{"compound": "cubic BAs", "space_group": "F-43m", "system": "interstitial Zn, charge +2, no free-carrier scattering, 1e20 defects/cm³, 300 K, relaxation-time approximation", "method": "r2SCAN + T-matrix and Boltzmann transport", "remark": "this method missed its lab check on dopants that give free carriers", "frequency at which the cumulative κL reaches 50% of its total [THz]": 2.2, "Λph at 50% cumulative κph [nm]": 520}
{"compound": "amorphous InGaZnO4 of low density (4.75 g/cm³)", "system": "O atom (bonded to 1 In and 2 Ga; 3.19 Å from the defect) at interstitial H (charge -1; as a hydroxyl; nearest metals Zn at 2.5 Å, In at 2.7 Å, In at 2.7 Å, Ga at 2.9 Å and Ga at 3.6 Å)", "method": "r²SCAN", "remark": "not checked against measurements; a learned potential made the glass; it may ionize in a larger cell; metals trap two of the electrons, and in HSE06 such forms are almost never as stable as charge +1; without the cell's charged background, about 0.2 eV higher per unit of positive charge; with the core hole its sign may differ", "initial-state ΔBE(O 1s) vs. the O mean in the defect-free film [eV]": 0.41, "initial-state ΔBE(O 1s) vs. the same atom without the defect [eV]": -0.02}